Calculated properties

| Compound | Symmetry | Method | Mean bond length between the Hg site and its 7 nearest neighbours [angstrom] |
|---|---|---|---|
| MgCdHg4P4 | C2/m | DFT (r2SCAN) | 2.947 |